DFT results

a single Rh adatom on Ir(110); DFT-PBEsol; adatom–Ir bond length (shortest) at the lowest-barrier diffusion transition state: 2.42 Å; adatom height at the transition state of the easiest hop, relative to the clean surface's outermost atom: 1.31 Å; Bader charge at the transition state for the most favourable hop: 0.07 e; size of the adatom's Hirshfeld spin moment at the activated state of the easiest hop: 0.00 Bohr magnetons